With r2SCAN, we obtain for an Al_C center (site 1 of 2) in monoclinic SrZnC₂N₄ [P2₁/m] (1 out of 8) a cell length a of 3.578 Å, a lattice parameter b of 6.376 Å, a c-axis lattice parameter of 10.44 Å, a mean dopant-site bond length (CN = 2) of 1.713 Å and a relative change in mean atomic volume of 2.365 %.